{"formula": "tetragonal GaTi4As", "sg": "P4/mcc", "xc": "r2SCAN", "mean atomic volume [A^3/atom]": 16}